Computed values

RuCo2Si2 (Pmma) | r2SCAN meta-GGA | crystallographic density Dx: 7.45 g/cm^3 | E_hull (compound itself excluded from the hull): 265 meV per atom | cohesive energy Ec: 5.19 eV per atom | density of states at the Fermi energy: 0.68 per eV per atom
Ni2La2I (C2/m) | r2SCAN+rVV10 | crystallographic density Dx: 6.70 g/cm^3 | E_hull (compound itself excluded from the hull): -64 meV per atom | cohesive energy Ec: 4.72 eV per atom | density of states at the Fermi energy: 0.57 per eV per atom
silver(II) nitrate (C2/c) | r2SCAN+rVV10 | crystallographic density Dx: 3.16 g/cm^3 | E_hull (compound itself excluded from the hull): 52 meV per atom | cohesive energy Ec: 3.56 eV per atom
La5AgTe4 (C2/m) | r2SCAN meta-GGA | crystallographic density Dx: 6.46 g/cm^3 | E_hull (compound itself excluded from the hull): 24 meV per atom | cohesive energy Ec: 4.66 eV per atom | density of states at the Fermi energy: 0.73 per eV per atom
RuSn3Ti16O40 (P1) | r2SCAN meta-GGA | crystallographic density Dx: 4.82 g/cm^3 | E_hull (compound itself excluded from the hull): 32 meV per atom | cohesive energy Ec: 6.38 eV per atom
TaZrC2 (I41/amd) | r2SCAN+rVV10 | crystallographic density Dx: 10.32 g/cm^3 | E_hull (compound itself excluded from the hull): 31 meV per atom | cohesive energy Ec: 8.33 eV per atom | density of states at the Fermi energy: 0.28 per eV per atom
Al2ZnGeN4 (I-42m) | r2SCAN+rVV10 | crystallographic density Dx: 4.77 g/cm^3 | E_hull (compound itself excluded from the hull): 9 meV per atom | cohesive energy Ec: 5.08 eV per atom
ZrLuCN (P4/mmm) | r2SCAN meta-GGA | crystallographic density Dx: 9.20 g/cm^3 | E_hull (compound itself excluded from the hull): 54 meV per atom | cohesive energy Ec: 7.06 eV per atom | density of states at the Fermi energy: 0.07 per eV per atom
FeSi17N24 (Pm) | r2SCAN meta-GGA | crystallographic density Dx: 3.27 g/cm^3 | E_hull (compound itself excluded from the hull): 54 meV per atom | cohesive energy Ec: 5.90 eV per atom
Mn7Ge (I4mm) | r2SCAN meta-GGA | crystallographic density Dx: 6.75 g/cm^3 | E_hull (compound itself excluded from the hull): 63 meV per atom | cohesive energy Ec: 3.33 eV per atom | density of states at the Fermi energy: 0.76 per eV per atom
Mo11RuSi24 (P1) | r2SCAN meta-GGA | crystallographic density Dx: 6.36 g/cm^3 | E_hull (compound itself excluded from the hull): 74 meV per atom | cohesive energy Ec: 5.41 eV per atom
IrNi3Sc2Si4 (P4mm) | r2SCAN meta-GGA | crystallographic density Dx: 6.66 g/cm^3 | E_hull (compound itself excluded from the hull): 52 meV per atom | cohesive energy Ec: 5.61 eV per atom | density of states at the Fermi energy: 0.57 per eV per atom
A15 triniobium aluminide | r2SCAN+rVV10 | crystallographic density Dx: 7.34 g/cm^3 | E_hull (compound itself excluded from the hull): 39 meV per atom | cohesive energy Ec: 6.23 eV per atom | density of states at the Fermi energy: 1.62 per eV per atom [measured: density 7.2 g/cm³]
Mn2NaO4 (P-1) | r2SCAN+U | crystallographic density Dx: 3.99 g/cm^3 | E_hull (compound itself excluded from the hull): 24 meV per atom
NbRh3 (Pm-3m) | r2SCAN meta-GGA | crystallographic density Dx: 11.54 g/cm^3 | E_hull (compound itself excluded from the hull): 7 meV per atom | cohesive energy Ec: 6.26 eV per atom | density of states at the Fermi energy: 0.50 per eV per atom
Zn3BeSe4 (I-42m) | r2SCAN+rVV10 | crystallographic density Dx: 5.16 g/cm^3 | E_hull (compound itself excluded from the hull): 9 meV per atom | cohesive energy Ec: 3.32 eV per atom
GaGeO3 (P-31m) | r2SCAN meta-GGA | crystallographic density Dx: 5.05 g/cm^3 | E_hull (compound itself excluded from the hull): 46 meV per atom | cohesive energy Ec: 4.82 eV per atom
ScAlCO (R-3m) | r2SCAN+rVV10 | crystallographic density Dx: 3.60 g/cm^3 | E_hull (compound itself excluded from the hull): 14 meV per atom | cohesive energy Ec: 6.57 eV per atom
hexagonal close-packed europium | r2SCAN meta-GGA | crystallographic density Dx: 5.91 g/cm^3 | cohesive energy Ec: 2.17 eV per atom | density of states at the Fermi energy: 1.593 per eV per atom [measured: Eu (Im-3m): cohesive energy 178 kJ/mol (enthalpy of sublimation); Eu (bcc, Im-3m): density 5243 kg/m³ (293 K)]
CoPdGe2 (Pmc21) | r2SCAN meta-GGA | crystallographic density Dx: 8.88 g/cm^3 | E_hull (compound itself excluded from the hull): 10 meV per atom | cohesive energy Ec: 4.40 eV per atom | density of states at the Fermi energy: 0.15 per eV per atom
CuErS2 (Pnma) | r2SCAN+rVV10 | crystallographic density Dx: 6.15 g/cm^3 | E_hull (compound itself excluded from the hull): -12 meV per atom [measured: CuErS2 (orthorhombic CuErS2 type, P212121): density 6 g/cm³ (X-ray density)]
Zr2PSe2 (R-3m) | r2SCAN meta-GGA | crystallographic density Dx: 5.34 g/cm^3 | E_hull (compound itself excluded from the hull): 8 meV per atom | cohesive energy Ec: 5.53 eV per atom | density of states at the Fermi energy: 0.31 per eV per atom
Ba24RuV7O40 (I-4m2) | r2SCAN+U | crystallographic density Dx: 5.78 g/cm^3 | E_hull (compound itself excluded from the hull): 56 meV per atom
ZnBa2S3 (Pnma) | r2SCAN meta-GGA | crystallographic density Dx: 4.49 g/cm^3 | E_hull (compound itself excluded from the hull): -16 meV per atom | cohesive energy Ec: 4.36 eV per atom [measured: density 4.5 g/cm³ (orthorhombic, experimental)]
Ag2Ba3S4 (C2/m) | r2SCAN meta-GGA | crystallographic density Dx: 5.22 g/cm^3 | E_hull (compound itself excluded from the hull): 25 meV per atom | cohesive energy Ec: 4.28 eV per atom
Ga4InSb5 (R3m) | r2SCAN+rVV10 | crystallographic density Dx: 5.60 g/cm^3 | E_hull (compound itself excluded from the hull): 15 meV per atom | cohesive energy Ec: 3.05 eV per atom
Th3As4 (I-43d) | r2SCAN+rVV10 | crystallographic density Dx: 9.47 g/cm^3 | E_hull (compound itself excluded from the hull): -120 meV per atom | cohesive energy Ec: 6.04 eV per atom
GeSi3 (P-4m2) | r2SCAN meta-GGA | crystallographic density Dx: 3.15 g/cm^3 | E_hull (compound itself excluded from the hull): 8 meV per atom | cohesive energy Ec: 4.46 eV per atom
Sr2SiTe2Se2 (P21/m) | r2SCAN+rVV10 | crystallographic density Dx: 4.84 g/cm^3 | E_hull (compound itself excluded from the hull): -7 meV per atom | cohesive energy Ec: 4.15 eV per atom
Rh6Nb7 (R-3m) | r2SCAN meta-GGA | crystallographic density Dx: 10.04 g/cm^3 | E_hull (compound itself excluded from the hull): 18 meV per atom | cohesive energy Ec: 6.39 eV per atom | density of states at the Fermi energy: 0.88 per eV per atom
CrB-type vanadium monoboride | r2SCAN+rVV10 | crystallographic density Dx: 5.74 g/cm^3 | E_hull (compound itself excluded from the hull): -56 meV per atom | cohesive energy Ec: 6.55 eV per atom | density of states at the Fermi energy: 0.28 per eV per atom [measured: density 5.6 g/cm³]
In2NiCa (Cmcm) | r2SCAN meta-GGA | crystallographic density Dx: 6.49 g/cm^3 | E_hull (compound itself excluded from the hull): 4 meV per atom | cohesive energy Ec: 3.32 eV per atom | density of states at the Fermi energy: 0.46 per eV per atom